Simulation summary

hexagonal C2SiTa (P63mc), +4.5% uniaxial strain along [1-100] by TPSS -> density of states within about 0.2 eV of the Fermi level 0.347 states/eV per atom
tetragonal Pd2Sb2Y (P4/nmm) by PW91 -> density of states within about 0.2 eV of the Fermi level 0.492 states/eV per atom
Al (I-43d) by optB88-vdW (remark: doubtful) -> density of states within about 0.2 eV of the Fermi level 0.413 states/eV per atom
γ-AlTi (P4/mmm), +1% uniaxial strain along [100] by DFT (PBE) -> density of states within about 0.2 eV of the Fermi level 0.908 states/eV per atom, mean Fermi velocity 3.685 10⁵ m/s, energy relative to the unstrained cell 0.905 meV/atom, uniaxial stress, positive in tension 1.542 GPa
fluorite-type Al2Cu (Fm-3m), -3% biaxial strain in the (001) plane by DFT (PBEsol) -> density of states within about 0.2 eV of the Fermi level 0.276 states/eV per atom, mean Fermi velocity 11.02 10⁵ m/s, energy relative to the unstrained cell 17.74 meV/atom
orthorhombic AlH2ScTe2 (Pmm2) by DFT (PBEsol) (remark: doubtful: the k-mesh, or the interpolation on it, may be too coarse) -> density of states within about 0.2 eV of the Fermi level 0.203 states/eV per atom
orthorhombic Cr3Ga2V3 (Pmm2) by DFT (r2SCAN) -> density of states within about 0.2 eV of the Fermi level 0.913 states/eV per atom
hcp Ru (P63/mmc) by DFT (PBE) -> density of states within about 0.2 eV of the Fermi level 0.810 states/eV per atom, mean Fermi velocity 6.705 10⁵ m/s
ZrTi3N4 (R-3m), +1.5% biaxial strain in the (0001) plane by DFT (PBE) -> density of states within about 0.2 eV of the Fermi level 0.423 states/eV per atom, energy relative to the unstrained cell 6.676 meV/atom, mean in-plane stress, positive in tension 6.956 GPa
tetragonal CdS2Sn (P4mm), at 0.5 GPa by DFT (PBEsol) (remark: doubtful) -> density of states within about 0.2 eV of the Fermi level 0.172 states/eV per atom
MoRu3 (Imm2) by DFT (PBE) -> density of states within about 0.2 eV of the Fermi level 0.852 states/eV per atom, mean Fermi velocity 4.935 10⁵ m/s
rhombohedral C2WZr (R-3m) by vdW-DF-C09 -> density of states within about 0.2 eV of the Fermi level 0.283 states/eV per atom, mean Fermi velocity 6.016 10⁵ m/s
hcp Zr by DFT (r2SCAN) -> density of states within about 0.2 eV of the Fermi level 0.838 states/eV per atom, mean Fermi velocity 3.792 10⁵ m/s
hexagonal Nb2Zr7 (P-6m2) by DFT (PBEsol) -> density of states within about 0.2 eV of the Fermi level 1.201 states/eV per atom
rhombohedral BiBrZn2 (R-3m), at 2 GPa by LDA+SOC -> density of states within about 0.2 eV of the Fermi level 0.393 states/eV per atom, mean Fermi velocity 5.911 10⁵ m/s
trigonal BiBrSn (P3m1) by DFT (PBEsol) (remark: doubtful) -> density of states within about 0.2 eV of the Fermi level 0.373 states/eV per atom